{"formula": "hydrogen interstitial close to the amorphous Al₂O₃/amorphous SiO₂ interface", "case": "0.3 Å into the amorphous SiO2 from interface 2, bonded to 1 O at charge +1, bonded to 1 Al at charge -1", "xc": "r²SCAN", "remark": "one site in one model; a metastable level in HSE06; the H stays a proton, with its electrons on the stack's own atoms; the same calculation in HSE06 missed its lab check", "defect level (+1/0) above EV of a-Al₂O₃ [eV]": 4.28, "defect level (0/-1) above EV of a-Al₂O₃ [eV]": 1.78}